First-principles data

With r2SCAN+U, we obtain for MnSO4 in Pmn21 a switching barrier upper bound of 502 meV/atom, an ideal switching field upper bound of 98.6 MV/cm and a non-polar reference's energy above the crystal of 502 meV/atom.

Calculations on SrB4O7 in Pmn21 with r2SCAN meta-GGA yield an electron Frohlich coupling of 3.70, an electron polaron binding of 316 meV, an electron polaron mass of 3.3 m_e and a mean longitudinal polar phonon of 81 meV.